{"compound": "InCuPtPd", "space_group": "I-4m2", "method": "r²SCAN", "absorptive part of the interband relative permittivity at 3 eV": 9.0, "absorptive part of the interband relative permittivity at 5 eV": 5.9}
{"compound": "Sr8MgGa2", "space_group": "C2/m", "method": "r²SCAN", "net magnetization [T]": 0.001, "spin polarization ratio at the Fermi level [%]": -84}
{"compound": "LiCu₂BP₂O₁₀H₂", "space_group": "C2/c", "method": "HSE06", "theoretical band gap [eV]": 4.20}
{"compound": "In₅Hf₄Mg", "space_group": "P4/mmm", "method": "r²SCAN", "intensity reflection coefficient at 450 nm [%]": 52, "intensity reflection coefficient at 550 nm [%]": 54, "intensity reflection coefficient at 633 nm [%]": 52, "intensity reflection coefficient at 650 nm [%]": 52}
{"compound": "RhNiLaSbAs", "space_group": "P4/nmm", "method": "r²SCAN", "mean Bader basin volume V_Bader of La [Å3]": 21.1, "mean Bader basin volume V_Bader of Ni [Å3]": 13.6, "mean Bader basin volume V_Bader of Rh [Å3]": 19.9, "mean Bader basin volume V_Bader of Sb [Å3]": 22.8, "mean Bader basin volume V_Bader of As [Å3]": 19.3}
{"compound": "PdNb₂Ta₂", "space_group": "Fmmm", "method": "r²SCAN", "formation energy from the elements [eV/atom]": -0.13}
{"compound": "Ca₂SrF₆", "space_group": "I4/mmm", "method": "r²SCAN shifted to the HSE06 gap", "absorption threshold for vertical transitions at α = 1 μm⁻¹ [eV]": 9.35, "theoretical onset energy in excess of the band gap E_g [eV]": 0.19, "absorption threshold for vertical transitions at α = 10 μm⁻¹ [eV]": 9.81, "α_dir(589 nm) [per μm]": 0.00, "η_max of an ideal 0.5 μm thick solar cell (direct transitions only) [%]": 0.0}
{"compound": "AgSr₆Ba₂", "space_group": "Fm-3m", "method": "r²SCAN", "volume [A^3/atom]": 55.2}